Simulation summary

Compound; Symmetry; Case; Theory; Volume [Å³ per atom]
ZnLi₂O₂; C2, monoclinic; -; HSE06 hybrid DFT; 9.7
MoCrY₂O₆; P2₁/c, monoclinic; -; r2SCAN meta-GGA; 11.6
B2 CuZr; -; spin polarization neglected; r2SCAN meta-GGA; 17.2
Fe2VO4; R3m; -; r2SCAN+U; 10.8
CsFeF4; I41/a; -; r2SCAN+U; 20.4
Mo₂MnN₃; P6₃/mmc, hexagonal; -; r2SCAN meta-GGA; 10.0
Ca₄Na₂Te₂Se₃; P3̄m1, trigonal; -; r2SCAN+rVV10; 27.9
Ba2AgIO6; Fm-3m; -; r2SCAN meta-GGA; 15.2